Computed values

formula; space group; case; theory; remark; ΔE_core per unit dislocation length, referenced to the core configuration most stable in r2SCAN [eV/Å]
aluminum arsenide (AlAs); F-43m; undissociated screw dislocation, Burgers vector 1/2⟨110⟩, line along ⟨110⟩, core structure: shuffle set, in the middle of a six-membered ring, dipole array with cores 20 Å apart; dielectric-dependent r2SCAN hybrid on r2SCAN geometries; "the same calculation in r2SCAN missed its lab check; the lowest core is split in two, so its energy depends on the cell; the structures' cores lie at unlike spacings"; 0.020